Task: estimate the HSE06 result for AlHfC₂ (P4/mmm).
Answer: calculated band-gap energy 0.0 eV

Task: estimate the HSE06 result for AlIn₂Sc₃N₆ (Amm2).
Answer: unit-cell edge length a 4.497 Å, unit cell dimension b 4.502 Å, lattice constant c 13.40 Å, density 5.821 g/cm3 and average nearest-neighbour interatomic distance 2.150 Å

Q: What does rMS-RPBEl give for Au₅Pt (Cmmm) (-3.6% (100) biaxial strain)?
A: The calculated band-gap energy is 0.0 eV.

Task: estimate the HSE06 result for B2 ZnRh.
Answer: density of states within about 0.2 eV of the Fermi energy 0.354 states/eV per atom and average Fermi velocity 9.531 10⁵ m/s